First-principles data

At the HSE06+D3(BJ) level, B3AlP2As2 (space group No. 8) shows a calculated Eg^dir of 1.291 eV.
According to revTPSS, a (100)-oriented film of CsHF2 (cesium hydrogen fluoride) (slab thickness of about 9 Å, surface indexed in the ordered cell) has an E_vac − E_VBM of 7.48 eV.
According to DFT-PBEsol, a neutral vacancy on the S sublattice (VS) (next to 1 Mg and 3 Zn) in ZnCd2MgS4 (space group No. 156) (32-atom cell, chemical potentials of the pure elements) has a defect formation energy of 3.88 eV.
According to r2SCAN+rVV10, a (10-11) slab of CuNi2Co2 (space group No. 166) (slab thickness = 4.2 Å) has a DOS near EF (about ±0.2 eV) of 0.792 states/eV per atom, a spin polarisation in the vicinity of the Fermi level of -60.97 % and a largest atomic spin magnetic moment of 2.042 μ_B.
At the DFT (LDA) level, Co2Pd3CrO6 (space group No. 12) shows a net magnetization of 0.24 Bohr magnetons per atom.
According to DFT (LDA), Bi on the Se site (BiSe) (site 3 of 3) in SnGeSSe3 (space group No. 156) (substitution level 1/12) (remark: doubtful: it includes the strain energy of another functional's geometry) has a substitutional energy of 0.11 eV.
At the DFT (r2SCAN) level, Al3GaSc2N6 (space group No. 8) shows a calculated maximum gap around the Fermi energy of 3.692 eV and a calculated gap between the highest occupied and lowest unoccupied levels of 3.692 eV.
At the DFT-PBE level, the (10-10) surface of TiSiC2 (space group P63mc) (8.3 Å film) shows an E_vac − E_VBM of 3.26 eV.
According to PET-OMAD-S (machine-learned potential), TaTiVC3 (space group No. 107) has a formation enthalpy of -0.73 eV/atom.
At the revPBE+D3(BJ) level, BiSbBr6 (space group No. 5) (remark: doubtful: it includes the strain energy of another functional's geometry) shows a formation enthalpy of -0.91 eV/atom.
According to DFT-PBEsol, a (010) slab of SnIn3 (space group No. 8) (slab thickness = 11.0 Å) has an E_surf of 0.33 J m-2.
At the hybrid DFT (HSE06) level, a (110)-oriented film of BSb (boron antimonide) (~8 Å thick, outermost Sb replaced by N) (remark: doubtful: the step to a band edge, which was taken from another method's bands, may not hold here) shows a calculated band-gap energy of 0.00 eV.